Within r²SCAN, a (0001) slab of trigonal IKO₆Pb [P312, No. 149] is found to have an ionization energy of 5.66 eV. Within r²SCAN, the (111) surface of LaAuO3 [C2/m] is found to have an ionization energy of 5.76 eV. Within r²SCAN, the (001) surface of scheelite-type KTcO4 [I41/a] is found to have an ionization energy of 7.92 eV. Within r²SCAN, a (001) slab of orthorhombic BaGe₂O₅ [Cmce, No. 64] is found to have an ionization energy of 5.03 eV.